Task: estimate the DFT-PBEsol result for Mn-for-Mo substitution at the (103)[010] symmetric tilt grain boundary in MoSi2 with the C11b structure (one solute atom per 0.99 nm²) (remark: not checked against measurements).
Answer: E_seg,min (from a substitutional site in bulk MoSi2, negative if bound) -0.17 eV

Task: estimate the DFT-r2SCAN result for S in place of Si at the coincidence heterointerface of tetragonal MoSi2(110) and O-terminated trigonal α-quartz SiO2(0001) (substituting on the most open Si site, one solute atom per 1.59 nm², matched at 9:7 surface cells, rotated by 19°, SiO2 strained by 4.4% and 4%) (remark: not checked against measurements; an idealized interface, with no sites tried inside the SiO2; the partner has distorted).
Answer: E_seg vs. substitutional solute in bulk MoSi2 (E_seg < 0: segregation favored) -2.45 eV